[rev-vdW-DF2] decomposition of adsorbed Mo(PF3)6 to adsorbed Mo(PF3)5 and PF3 over the molybdenum (110) surface with 1.7 preadsorbed PF3 per square nanometer, 1.75 nm² cell (remark: this method missed its lab check on clean surfaces' barriers; a lower path, on which other bonds change too, may exist; only an estimate, as no saddle converged; the clean surface's value is doubtful): energy of the transition state less that on the clean surface, both relative to the gas = 0.12 eV
[RPBE//rev-vdW-DF2] step Ru(acac)2(CO)2* → Ru(acac)(CO)2* + acac* on an Ru(10-15) slab carrying 5.9 preadsorbed Al per nm², 1.69 nm² cell, acac: acetylacetonate (remark: the barrier may be too high, as the path starts above the reactants' lowest state; the clean surface was searched harder than the layer; an earlier saddle may be higher; the clean surface's value is doubtful; it binds differently on the clean surface): energy of the transition state less that on the clean surface, both relative to the gas = -1.09 eV
[RPBE//rev-vdW-DF2] reaction Ir(EtCp)(CO)2* + O* → Ir(EtCp)(CO)* + CO2* on Ir(111) precovered with 7.4 O per nm², 1.61 nm² cell (remark: the clean surface's cell may differ in width; the clean surface's value is doubtful; it binds differently on the clean surface): energy of the transition state less that on the clean surface, both relative to the gas = 4.18 eV
[r2SCAN+rVV10//rev-vdW-DF2] the reaction RhH(PF3)4* → RhH(PF3)3* + PF3* on Rh(111) precovered with 1.9 PF3 per nm², 1.57 nm² cell (remark: the same calculation in rev-vdW-DF2 missed its lab check on clean surfaces' barriers; the slab's lower magnetic state isn't used; it binds differently on the clean surface; the clean surface's value is doubtful): energy of the transition state less that on the clean surface, both relative to the gas = -0.75 eV
[rev-vdW-DF2] SiCl4* → SiCl3* + Cl* on Si-terminated IrSi(011) (b < a < c) with 10.2 P nm⁻² preadsorbed, 1.57 nm² cell (remark: this method missed its lab check on clean surfaces' barriers; DFT didn't follow the whole path; it binds differently on the clean surface): energy of the transition state less that on the clean surface, both relative to the gas = -0.04 eV
[optB88-vdW//rev-vdW-DF2] the reaction SiH3CH3* → CH3* + SiH3* on Si-terminated NiSi2(111) precovered with 15.6 Ni per nm², 1.15 nm² cell (remark: the same calculation in rev-vdW-DF2 missed its lab check on clean surfaces' barriers; it binds differently on the clean surface): energy of the transition state less that on the clean surface, both relative to the gas = -1.87 eV
[rev-vdW-DF2] the reaction MoO2Cl2* + H* → MoO2Cl* + HCl* on Si-terminated Mo3Si(110) precovered with 14.8 H per nm², 1.35 nm² cell (remark: this method missed its lab check on clean surfaces' barriers; the layer rearranges into a higher form than its reference, and a lower one may exist): energy of the transition state less that on the clean surface, both relative to the gas = 0.36 eV
[optB88-vdW//rev-vdW-DF2] bond cleavage in Si3H8* giving SiH3SiHSiH3* + H* on Si-terminated C54-TiSi2(111) after preadsorption of 5.9 I atoms nm⁻², 1.36 nm² cell (remark: the same calculation in rev-vdW-DF2 missed its lab check on clean surfaces' barriers; the layer has a lower arrangement that the search missed; it binds differently on the clean surface; the clean surface's value is doubtful): energy of the transition state less that on the clean surface, both relative to the gas = 1.33 eV
[rev-vdW-DF2] reaction Ni(iPr-dad)2* → Ni(iPr-dad)* + iPr-dad* on Al/Ni-terminated NiAl(110) precovered with 21.9 Ni per nm², 1.64 nm² cell, iPr-dad: 1,4-diisopropyl-1,4-diazabutadiene (remark: this method missed its lab check on clean surfaces' barriers; the barrier may be far too high, as the path may not begin at the reactant's lowest pose; the program warned about an electronic state; DFT didn't follow the whole path; it binds differently on the clean surface; the clean surface's value is doubtful): energy of the transition state less that on the clean surface, both relative to the gas = -1.42 eV
[RPBE//rev-vdW-DF2] the reaction SiHCl3* → SiHCl2* + Cl* on Si-terminated MnP-type RhSi(011) (axes b < a < c) precovered with 10.1 F per nm², 1.58 nm² cell (remark: the layer has a lower arrangement that the search missed; the surface itself rearranges; counts from the reactant's rearranged layer; the top may be too high, as its layer is in a higher form than the reactant's; may include a further rebuilding of the surface; the clean surface's value is doubtful; it binds differently on the clean surface): energy of the transition state less that on the clean surface, both relative to the gas = 2.82 eV
[RPBE//rev-vdW-DF2] reaction Co(tmeda)Cl2* → CoCl2* + tmeda* on Si-terminated CoSi2(111) precovered with 6.1 I per nm², 1.49 nm² cell, tmeda: tetramethylethylenediamine (remark: the layer rearranges into a higher form than its reference, and a lower one may exist; the search may have missed a lower arrangement of the layer; getting through the layer probably has a higher barrier; it binds differently on the clean surface): energy of the transition state less that on the clean surface, both relative to the gas = 2.40 eV
[RPBE//rev-vdW-DF2] reaction Ni(tmeda)Cl2* → Ni(tmeda)Cl* + Cl* on Ni/Si-terminated NiSi(111) precovered with 5.2 Cl per nm², 1.54 nm² cell, tmeda: tetramethylethylenediamine (remark: the layer rearranges into a higher form than its reference, and a lower one may exist; the search may have missed a lower arrangement of the layer; may be bound too weakly, as this method favours another spin; it binds differently on the clean surface): energy of the transition state less that on the clean surface, both relative to the gas = 1.52 eV